1. gaseous B2(OH)4, name: tetrahydroxydiboron: ωB97X-D3(BJ) bond length r(B-O) 1.371 Å, bond length r(O-H) 0.964 Å, B–B separation 1.720 Å